{"compound": "V2SiO4", "space_group": "Cmmm", "method": "DFT-r2SCAN", "enthalpy of formation [eV/atom]": -2.50}
{"compound": "Fm-3m Co2FeAl(111) on Fm-3m MgO(100), fit 2", "method": "r²SCAN+rVV10", "d_min (film–substrate) [Å]": 1.98, "dipole potential step across the interface [eV]": 1.55}
{"compound": "Ba2OTe(001) on top of ScAlO3(100)", "method": "r²SCAN+rVV10 with HSE06 band edges", "VBO (Ba2OTe relative to ScAlO3) [eV]": 2.97, "CBO (Ba2OTe relative to ScAlO3) [eV]": -1.15}
{"compound": "ThO2(111) covered by Nb(110)", "method": "r²SCAN+rVV10", "remark": "this method failed a lab check: a work of adhesion's change between two substrates", "separation work [J/m²]": 1.52, "metal–substrate work of adhesion Wa (not exceeding 2σ_metal) [J/m²]": 1.52, "wetting angle θ [degrees]": 113}
{"compound": "Al2O3 with an Au3Ir metal gate", "method": "DFT-r2SCAN", "remark": "a learned potential made the glass", "separated-electrode WF [eV]": 5.11, "W_sep (unrelaxed) [J/m²]": 0.463}
{"compound": "NaBr(100)/PdP2O6(010) interface", "method": "r²SCAN+rVV10", "d_min (film–substrate) [Å]": 2.31}
{"compound": "ZrNBr on phosphorene", "method": "HSE06 with r²SCAN's spin-orbit shift", "calculated Eg(phosphorene) [eV]": 1.55, "calculated Eg(ZrNBr) [eV]": 2.58}
{"compound": "Al2Cu2Sr3O5S2", "space_group": "I4/mmm", "method": "DFT-r2SCAN", "enthalpy of formation [eV/atom]": -2.50}